With r2SCAN+rVV10, we obtain for the etch step (*Ge)2GeCl2 + H2O(g) → (*Ge)GeCl2(OH) + *GeH (H2O breaking the Ge-Ge back bond; once the site has reacted with 1 Cl2) on germanium (100) surface in the 2×1 reconstruction with one chlorine atom at each end of every dimer (supercell cross-section 1.28 nm²) (remark: includes the strain of a crowded layer; the saddle covers only a later part of the step) a zero-point correction to the activation barrier (from the adsorbed state) of -0.14 eV and a zero-point correction to the transition-state energy (relative to the separated reactants) of -0.07 eV. Calculations on the etch step (*Ge)(*Si)GeCl2 + H(g) → (*Si)GeHCl2 + *Ge• (H• breaking the Ge-Ge back bond; once the site has reacted with 1 Cl2) on Cl/Si$_{0.5}$Ge$_{0.5}$(100)-(2×1) at a coverage of one Cl on each dimer atom (at a site with one Ge that starts bonded to Cl at 2.18, Cl at 2.27, Si at 2.44 and Ge at 2.52 Å, whose 2.52 Å bond breaks, 1.22 nm² cell) with r2SCAN+rVV10 (remark: includes the strain of a crowded layer; one random arrangement of the alloy; other bonds change too; the saddle may be that of another motion) yield a zero-point correction to the activation barrier (from an intermediate) of 0.00 eV and a zero-point correction to the transition-state energy (relative to the separated reactants) of 0.04 eV.